According to MACE-MPA-0 (machine-learned potential), AgAuIn2Te8 (P-1) has a shear modulus (Hill average) of 11.04 GPa, a Young's modulus (Hill average) of 29.23 GPa, a highest zone-centre vibration of the computed cell of 159.0 cm⁻¹, a Poisson's ratio (Hill average) of 0.324, a longitudinal speed of sound in a polycrystal of 2.464 km/s and a transverse speed of sound in a polycrystal of 1.258 km/s.

According to SevenNet-0 (machine-learned potential), YTaN2O (Pmc21, no. 26) has a shear modulus (Hill average) of 79.99 GPa, a Young's modulus (Hill average) of 207.6 GPa, a Poisson's ratio (Hill average) of 0.297, a longitudinal speed of sound in a polycrystal of 5.798 km/s, a transverse speed of sound in a polycrystal of 3.113 km/s and an elastic Debye temperature of 444.4 K.

At the r²SCAN level, Y3MnAl3SiGe (P-6) (remark: doubtful) shows a shear modulus (Hill average) of 69.67 GPa, a Young's modulus (Hill average) of 165.2 GPa, a highest zone-centre vibration of the computed cell of 305.2 cm⁻¹, an orbital moment of the most magnetic element of 0.006 μB, an energy of mixing from Y3MnAl3Si2 and Y3MnAl3Ge2 in the P-62m structure of 0.069 meV/atom and a Poisson's ratio (Hill average) of 0.185.

According to PET-OMat-S+D3(BJ) (machine-learned potential), Cs2HfBr4ClI (I4mm, no. 107) has a shear modulus (Hill average) of 5.91 GPa, a Young's modulus (Hill average) of 15.12 GPa, an elastic constant C11 of 19.96 GPa, an elastic constant C12 of 5.27 GPa, an elastic constant C13 of 8.94 GPa and an elastic constant C33 of 16.68 GPa.

According to MACE-MPA-0 (machine-learned potential), Ti3Pd4In2 (P-3m1, no. 164) has a shear modulus (Hill average) of 28.85 GPa, a Young's modulus (Hill average) of 80.26 GPa, an elastic constant C11 of 199.4 GPa, an elastic constant C12 of 95.24 GPa, an elastic constant C13 of 77.03 GPa and an elastic constant C33 of 207.8 GPa.

At the HSE06 level, Ag2In2SSe3 (C2, no. 5) shows a shear modulus (Hill average) of 15.71 GPa, a Young's modulus (Hill average) of 42.62 GPa, a Poisson's ratio (Hill average) of 0.356, a longitudinal speed of sound in a polycrystal of 3.601 km/s, a transverse speed of sound in a polycrystal of 1.702 km/s and an elastic Debye temperature of 189.3 K.

At the r²SCAN level, Fr2KCl3 (P-3m1) shows a shear modulus (Hill average) of 6.70 GPa, a Young's modulus (Hill average) of 17.53 GPa, an elastic constant C11 of 22.52 GPa, an elastic constant C12 of 8.73 GPa, an elastic constant C13 of 13.24 GPa and an elastic constant C33 of 21.62 GPa.

According to MACE-MPA-0 (machine-learned potential), LaPt4CuGa2 (R-3m) has a shear modulus (Hill average) of 31.46 GPa, a Young's modulus (Hill average) of 87.12 GPa, an elastic constant C11 of 186.4 GPa, an elastic constant C12 of 129.1 GPa, an elastic constant C13 of 88.03 GPa and an elastic constant C33 of 165.1 GPa.